First-principles data

compound; case; functional; volume [Å³/atom]
zincblende BeTe; uniaxial [110] strain of -1.2%; GAM; 23.4